Simulation summary

Calculations on zirconium mononitride in P6_3/mmc, #194 (fixed TaN cell) with DFT (PBEsol) yield an elastic Debye temperature θD of 686.9 K. In experiments on unstrained ZrN (B1, Fm-3m), the Debye temperature is 515 K (calorimetric, computed per mole of metal atoms only, low-temperature specific heat).